Formula & Symmetry & System & Theory & D(E) averaged from about 0.4 eV below to about 0.4 eV above EF [states/eV per atom] & Spin polarization near EF [%] & Cell spin magnetic moment [Bohr magnetons] & Largest atomic spin magnetic moment [Bohr magnetons] \\
\hline
CrPt6Sb & P4/mmm & neutral Pt vacancy (next to 8 Pt and 4 Sb), 32-atom cell & r²SCAN & 0.851 & 44.08 & 15.25 & 3.425 \\